Simulation summary

* orthorhombic nickel germanide(001) surface in Pnma, film thickness 8.6 Å: DFT (r2SCAN) (remark: doubtful) electronic DOS in a window of about ±0.2 eV centered on the Fermi energy 0.440 states/eV per atom
* zinc-blende aluminum nitride: WC calculated band gap 3.21 eV [measured: band gap = 5.34 eV (zincblende)]
* CaCuP(11-20) surface in P6₃/mmc, film thickness 4.0 Å: DFT (PBE) valence band maximum below the vacuum level 3.81 eV
* Cu2Se in Cmcm, As substituting for Se, 6.25% As: DFT (r2SCAN) cell length a 4.003 Å, b 7.465 Å, c-axis lattice parameter 7.149 Å, avg. dopant–NN distance (5 neighbors) 2.326 Å, relative change in mean atomic volume -0.145 %
* cesium bromide in I4/mmm, Te_Br defect, 1-in-16 doping, with -1.5% equibiaxial strain parallel to (001): DFT (PBE) (remark: doubtful) largest local spin magnetic moment μ_spin 0.342 μB
* LuGaO₃(001) surface in C2/m, film thickness 17.9 Å: rev-vdW-DF2 calculated band gap 1.65 eV
* AlVC₂(11-20) surface in P3m1, film thickness 6.8 Å: rev-vdW-DF2 valence band maximum below the vacuum level 4.55 eV
* O3-potassium chromium disulfide(11-20) surface, film thickness 5.4 Å: DFT (PBE) valence band maximum below the vacuum level 2.92 eV
* matlockite-type BaFI(100) surface, film thickness 6.9 Å: DFT (PBE) valence band maximum below the vacuum level 4.48 eV
* Na₃AsS₂Se₂ in P2₁: DFT (PBEsol) conduction-band effective mass 0.50 m_e
* rutile-type manganese(II) fluoride(001) surface, film thickness 8.3 Å: DFT (PBEsol) (remark: not the ground state) net spin moment 1.67 μ_B/atom
* ordered GeS₀.₅Te₀.₅(010) surface in Cm, film thickness 6.0 Å: DFT (PBE) average nearest-neighbor distance 2.508 Å, slab thickness d between the centres of the outermost atoms 4.191 Å, shortest interatomic contact 2.226 Å
* vacancy-ordered double perovskite cesium hexabromoplatinate(110) surface, film thickness 11.7 Å: DFT (r2SCAN) average nearest-neighbor distance 2.769 Å, slab thickness d between the centres of the outermost atoms 11.09 Å, shortest interatomic contact 2.481 Å
* Hf3NbN4 in C2/m, (100) surface, 10.4 Å film: DFT (PBE) surface energy per unit area 2.54 J m-2
* ordered W₀.₅Mo₀.₅Se₁.₅Te₀.₅ in P2/m, atomically thin sheet, 2-layer stack: HSE06@PBE calculated minimum vertical band gap 1.702 eV
* NbPS in C2/m: RPBE (remark: doubtful: the average over energy may be far from the value at the Fermi level itself, and can even change the other way) electronic DOS in a window of about ±0.4 eV centered on the Fermi energy 0.524 states/eV per atom
* Cd4Zn2S3Se3 in P3m1, P substituting for S (site 2 of 3), 1 in 9: PET-OMAD-S (machine-learned potential) ΔE_sub 2.04 eV
* NbSnS₃Se in P3m1, Cl_S defect (site 1 of 3), doped with 8.33% chlorine: PBE+D3(BJ) (remark: doubtful) electronic DOS in a window of about ±0.4 eV centered on the Fermi energy 0.359 states/eV per atom
* ordered Sn₀.₇₅Ge₀.₂₅Sb in P-3m1: PET-OMAD-S (machine-learned potential) volume 27.3 Å3/atom
* Al₂NP in R3m, In_Al defect (4-fold site), 1/14 substitution: PBE+D3(BJ) cell length a 3.461 Å, c-axis lattice parameter 17.53 Å, average distance from the dopant atom to the nearest neighboring atom 2.198 Å, relative change in mean atomic volume 1.975 %
* ordered Si₀.₅Ge₀.₅ in P3m1, P_Si defect, 1/18 substitution: rSCAN (remark: doubtful: it includes the strain energy of another functional's geometry) ΔE_sub 0.32 eV
* BaLa2Cl8 in C2/m, (100) surface, 4.2 Å film: DFT (PBEsol) surface energy per unit area 0.27 J m-2
* wurtzite indium antimonide(10-10) surface, film thickness 16.1 Å: PBEsol+D3(BJ) calculated band gap 0.33 eV [measured: bulk InSb (ZnS type, F-43m): band gap = 0.17 eV (298 K)]
* AuCl in I41/amd: r²SCAN+D3(BJ) (remark: doubtful: it includes the strain energy of another functional's geometry) formation enthalpy -0.29 eV atom⁻¹ [measured: formation enthalpy = -35.2 kJ/mol (298 K)]